Simulation summary

formula; symmetry; case; functional; remark; result
the head-to-tail 90° domain wall on (011) in polar orthorhombic (Pca21) HfO2; -; a twin that exchanges b and c, by the operation (-a,c,b); PBEsol; not checked against measurements; "domain wall formation energy per unit area 585.4 mJ/m²; areal energy barrier for the whole domain wall to move by one step, oxygen not leaving its cation tetrahedron 129.6 mJ/m²; polarization jump across the domain wall, O kept within its cation tetrahedron 77.1 μC/cm2"
reaction Rh(EtCp)(chd)* + H* → Rh(chd)* + EtCpH* on Rh(111); -; EtCpH: 1-ethylcyclopentadiene, chd: 1,3-cyclohexadiene; harmonic transition-state theory on optB88-vdW//rev-vdW-DF2; "the same calculation in rev-vdW-DF2 missed its lab check on barriers; the path may rise further; only an estimate, as no saddle converged"; "log10 k_fwd (s⁻¹ per site, unit coverages) at 200 °C 5.6; log10 k_fwd (s⁻¹ per site, unit coverages) at 300 °C 6.9; log10 k_fwd (s⁻¹ per site, unit coverages) at 400 °C 7.7; log10(k_rev/s⁻¹) at 300 °C, per site at unit coverages -5.3"
oxygen vacancy (V_O) close to the interface between amorphous HfO₂ and amorphous InGa₃Zn₂O₈; -; 1.0 Å into the amorphous HfO2 from interface 1, total charge +1, reaction: H in the O vacancy → the vacancy + H on a nearby anion; HISS + transition-state theory with a kT/h prefactor; "one path at one site in one model; not checked against measurements"; "log10 kf (kf in s⁻¹, ZPE-corrected) at 125 °C -20.4; log10 kf (kf in s⁻¹, ZPE-corrected) at 400 °C -6.5"
single Pt-for-Mo substitution 4.6 Å deep in the Mo/Si-terminated (110) slab of tetragonal MoSi₂; -; -; RPBE on rescaled rev-vdW-DF2 geometries; the same calculation in rev-vdW-DF2 missed its lab check on pure metals; substitutional energy of Pt at the Mo site (μ_Pt and μ_Mo from the pure solids) 1.85 eV
gaseous AsI2⁺; -; singlet, cation of: arsenic diiodide; ωB97X-D3(BJ); -; vibrational zero-point energy 0.044 eV
polar o-phase (Pca21) HfO₂ (001) film with 6 layers of metal ions and vacuum on both sides; -; polar direction c, 1×2 lateral cell, positive face capped with 2 OH⁻ and negative face with 2 H⁺, 2 La atoms on the Hf sublattice and 1 vacant O site per 52 Å² cell, dopants confined to the outermost cation layer of the negative-polarity face; r2SCAN+rVV10; "not checked against measurements; includes a lasting rearrangement of the host"; "effective coordination number averaged over La sites 5.25; average nearest-neighbor bond length of La 2.391 angstrom; avg. La partial charge (Bader) 2.18 e; nearest-neighbor La–La distance 5.05 angstrom; nearest oxygen vacancy–lanthanum distance 1.84 angstrom; average change in the vectors between bonded atoms far from any dopant 0.02 angstrom"
polar Pca2₁ ZrO₂ containing Zn on 3.12% of cation sites together with compensating O-site vacancies on 1.56% of O sites; -; fully relaxed, one Zr₃₁ZnO₆₃ SQS, uniform switching through the tetragonal P4_2/nmc structure; HSE06 on r2SCAN+rVV10 geometries; -; calculated energy band gap (at the transition state) 5.3 eV
Ag₂LaSi₂; I4/mmm; DFT-r2SCAN optimised crystal structure; HSE06 + Boltzmann transport with a constant mean free path; the same calculation in r2SCAN missed its lab check; "apparent charge-carrier density from the modulus of the mean Hall constant at 295 K 1.62 ×10²² cm⁻³; Hall-effect mobility at 295 K per nm of carrier mean free path 1.85 cm²/(V s)"
α-cristobalite SiO₂(101) surface with a single-silanol density of 4.9 nm⁻²; -; "reaction O-HfCl3* + tBuOH → O-HfCl2(OtBu)* + HCl (co-reactant's ligand exchange; following O-H* + HfCl4 → O-HfCl3* + HCl; the grafted Hf is bonded to one O and one OH of the surface), surface cell area 1.63 nm²"; rev-vdW-DF2//r2SCAN+rVV10; r2SCAN+rVV10 missed its lab check on barriers; "barrier height referenced to the adsorbed state 0.75 eV; ΔETS with reactants at infinite separation as reference -0.30 eV; reverse reaction barrier relative to the adsorbed product state 0.06 eV; overall activation energy, largest rise from any state to a later one, with desorption included 1.09 eV"
Si dangling bond (backed by three N) with added S near the interface of SiO2 on Si3N4; -; 2.0 Å from interface 1 on the amorphous Si₃N₄ side; r2SCAN; "one site in one model; the glass itself may hold the carrier; a lower structure may be missing; the passivant also bonds to other atoms; the same calculation in HSE06 missed its lab check"; ε(+1/0) − E_VBM, a-Si₃N₄ 0.14 eV
slab model of the antipolar orthorhombic Pbca ZrO₂ (010) surface (free-standing, 6 cation layers); -; indices based on a 10.1 × 5.3 × 5.1 Å unit cell, F substituted for 2 O per 51 Å² on each face, 2 F per O removed; one-shot HSE06 on r2SCAN+rVV10 orbitals and geometries; not checked against measurements; "specific surface energy (mean of both faces, relative to the crystal and free HF and H2O at 0 K) -0.1 J/m^2; formation energy relative to bulk monoclinic P21/c and gas-phase HF and H₂O at 0 K 17.7 meV per cation; parent-crystal ΔE vs. bulk monoclinic (P21/c) 54.5 meV per cation; E_sub per substitution of 2 F for one O on the pristine slab, using HF and producing H₂O (negative when energetically favoured) -2.690 eV; IP − IP_bare (each from the bulk valence band edge and averaged over both faces) -0.61 eV"
low-density amorphous InGaZnO₄ (mass density 4.75 g/cm³) containing an F_i defect; -; fluoride site at q = -1, bond lengths F–Zn 1.95 Å and F–In 2.25 Å, EF at the CBM, referenced to ½F₂; DD-PBE0; "a learned potential made the glass; not checked against measurements; one site in one model"; E_form, charge state -1 -3.68 eV